We ran r2SCAN ΔSCF on r2SCAN+rVV10 geometries on a surface Mg atom (bonded to 5 O, and to C of the adsorbate; 0.1 Å above the adsorbate-free surface's top heavy atom) beside intact adsorbed CF2 on clean MgO(100) surface (at a coverage of 0.71/nm²) (remark: its lab check passed, but had no case like this; at best metastable, as a reacted form is lower) and found that its core-level Mg 2p3/2 binding-energy shift (relative to the substrate's own line) is 0.34 eV, its initial-state part of the Mg 2p3/2 shift (relative to the substrate's own line) is 0.16 eV and its final-state (screening) part of the Mg 2p3/2 shift (relative to the substrate's own line) is 0.18 eV.